Computed values

- Ti3CuZn2 in P4/mmm, No. 123, (110) facet, 5.9 Å slab: N12 E_vac − EF 3.53 eV
- TiTaMo2Co12 in P-6m2, No. 187, neutral Ti on the Mo site (Ti_Mo), 48-atom simulation cell, with respect to the elemental phases: PET-OMat-S (machine-learned potential) formation energy E_f -0.75 eV
- PtSnNb2S8 in Pm, No. 6, 2D sheet, layer number N = 1: HSEsol computed band-gap energy 0.00 eV
- BaIrNiCu in R3m, (11-20) surface, 6.3 Å film: HISS (remark: doubtful: it includes the strain energy of another functional's geometry) surface energy per unit area 1.31 J m-2